Computed values

We ran r2SCAN+rVV10 on Cs3K3Ba4Ta2O12 (space group F222, No. 22) and found that its density is 6.01 g/cm³, its energy above competing phases is 32 meV/atom and its cohesive energy is 5.27 eV/atom.

When Na2SnO3 (space group Cmcm, No. 63) is calculated with DFT (r2SCAN), the density is 4.02 g/cm³ and the cohesive energy is 4.08 eV/atom.

We ran r2SCAN+rVV10 on RbPrSe4 (space group P4/nbm, No. 125) and found that its density is 5.12 g/cm³ and its energy above competing phases is -10 meV/atom.

We ran r2SCAN+rVV10 on orthorhombic Ru2Si3 and found that its density is 6.97 g/cm³, its energy above competing phases is -19 meV/atom and its cohesive energy is 6.20 eV/atom. In experiments on Ru2Si3 (Pbcn), the density is 6.95 g/cm³ (orthorhombic Ru2Ge3 type, X-ray density).

We ran r2SCAN+rVV10 on CuGa3Te5 (space group P2_13, No. 198) and found that its density is 5.73 g/cm³, its energy above competing phases is 50 meV/atom and its cohesive energy is 3.17 eV/atom.

We ran DFT (r2SCAN) on Cu2ZnSiTe4 (space group I-4, No. 82) and found that its density is 5.70 g/cm³, its energy above competing phases is 9 meV/atom and its cohesive energy is 3.11 eV/atom. As measured, Cu2ZnSiTe4 (stannite, I-42m) has a density of 5.77 g/cm³ (300 K, X-ray).

We ran DFT (r2SCAN) on Cu15O16 (space group C2/m, No. 12) and found that its density is 6.09 g/cm³, its energy above competing phases is 17 meV/atom, its cohesive energy is 4.08 eV/atom and its states at Fermi level is 0.14 per eV per atom.

We ran r2SCAN+rVV10 on calcium-intercalated graphite (CaC6) and found that its density is 2.59 g/cm³, its energy above competing phases is 31 meV/atom, its cohesive energy is 7.00 eV/atom and its states at Fermi level is 0.20 per eV per atom.

We ran DFT (r2SCAN) on Sr2NiSi2 (space group C2/m, No. 12) and found that its density is 3.84 g/cm³, its energy above competing phases is 99 meV/atom, its cohesive energy is 3.97 eV/atom and its states at Fermi level is 0.58 per eV per atom.

We ran DFT (r2SCAN) on Ti2BO (space group P-6m2) and found that its density is 5.00 g/cm³, its energy above competing phases is 54 meV/atom, its cohesive energy is 6.41 eV/atom and its states at Fermi level is 0.27 per eV per atom.

We ran DFT (r2SCAN) on RbThTi2O6 (space group Pm-3m, No. 221) and found that its density is 6.93 g/cm³, its energy above competing phases is 97 meV/atom, its cohesive energy is 6.58 eV/atom and its states at Fermi level is 0.22 per eV per atom.

When Bi2Se2S (space group P-3c1, No. 165) is calculated with rev-vdW-DF2, the density is 6.88 g/cm³ and the energy above competing phases is 13 meV/atom.